We ran RPBE on r2SCAN+rVV10 geometries on one Pd atom on free-standing monolayer 1H-WSe2 with O in place of one Se of the upper face (remark: not checked against measurements) and found that its permeation barrier through the sheet from the upper side, relative to the adsorption site where the atom lands is 3.81 eV and its bottom-to-top penetration barrier (E_b) from the as-landed adsorbed state is 4.03 eV.
When one Hf atom on defect-free freestanding single-layer 1H-WS2 is calculated with rev-vdW-DF2 on r2SCAN+rVV10 geometries (remark: not checked against measurements; a trap on the path costs more to leave; assumes that the spin changes freely), the energy barrier for passing through the monolayer from the landing site is 3.25 eV.